{"compound": "surface reaction Ru(acac)2(ads) → Ru(CH3C(O)CHC(CH2)O)(acac)(ads) + H(ads) on Ru(10-11)", "system": "acac: acetylacetonate", "method": "rev-vdW-DF2", "C-H distance in the transition state (breaking bond) [Å]": 1.41, "magnitude of the transition state's imaginary frequency (rigid slab) [cm-1]": 696, "net Bader charge on the adsorbate in the transition state [e]": -1.21, "zero-point correction to the forward barrier [eV]": -0.10}